Simulation summary

Compound, Symmetry, Case, Method, Remark, Effective mass of electrons [m₀]
WMoS4, P-6m2, +3.6% shear strain between [1-100] and [0001], PBE+D3(BJ), doubtful, 0.55
Ga3InCu4O8, #164, "+2% equibiaxial strain in (10-10), other strain components zero", optB88-vdW, -, 0.45
Pb2Cd3S4Se, Imm2, on the lattice of Pb2Zn3S4Se, PBEsol, -, 1.09
K2Li8TaNbO10, P1, "+1.6% biaxial strain in the (010) plane, other dimensions held", LDA, doubtful, 5.38
CuAgBr2, #156, "+1.5% equibiaxial strain in (0001), other strain components zero", PBE, -, 0.15
grattarolaite (Fe3PO7), R3m, -1.2% biaxial strain in the (0001) plane, PBE, not the ground state; doubtful, 2.62
ScB5N6, #155, -, PBE+D3(BJ), -, 0.69
Pb2F2ClBr, P4mm, -, optB86b-vdW, -, 0.46
GaScB2N4, #111, -, SCAN, -, 1.08
titanium orthosilicate (TiSiO4), #164, -, PBEsol, -, 1.22
ordered WS0.5Se1.5, -, "atomically thin sheet, in-plane uniaxial ε = +1%, ⊥ shortest lattice translation", PBEsol, -, 0.31
Ge2CO6, #21, at a pressure of 5 GPa, r2SCAN, -, 0.49
ordered Ga0.75Al0.25P, #156, -2% uniaxial strain parallel to [0001], rSCAN, -, 0.19
NbLiS3, #148, -1.5% uniaxial strain parallel to [1-100], PBEsol, doubtful, 0.86
SnTi2Pb3O9, #6, -, LAK, -, 1.54
GaB2N2P, #38, lattice parameters set to AlB2N2P values, rVV10, -, 0.41
ZrAl2SrO6, #123, -, PBEsol, -, 0.59
cubic perovskite calcium titanate, -, at a pressure of 3 GPa, LAK, -, 0.62
Sn3GeSi2N8, #6, -, PBE, -, 0.22
Pb2Cs2Cl3I3, #25, at a pressure of 1.5 GPa, PBE, -, 0.24
wurtzite boron nitride, -, -, PBEsol, -, 0.41
SnGe3O8, P2, -2% uniaxial strain along [001], optB88-vdW, -, 0.18
ZnMgSn6O8, -, "atomically thin sheet, both in-plane lattice constants changed by +4%", r2SCAN, -, 0.51
GeSi11, #8, "+3.6% equibiaxial strain in (001), other strain components zero", PBEsol, -, 0.28